{"formula": "ordered AlSb0.5As0.5", "sg": "P-4m2, no. 115", "case": "aluminum-site gold, an ordered alloy", "xc": "HSE06", "d_min(Au–As), q = 0 [Å]": 2.53, "off-center displacement of Au (charge state 0) [Å]": 0.17, "d_min(Au–As), q = -1 [Å]": 2.53, "off-center displacement of Au (charge state -1) [Å]": 0.15, "d_min(Au–As), q = -2 [Å]": 2.52, "off-center displacement of Au (charge state -2) [Å]": 0.16}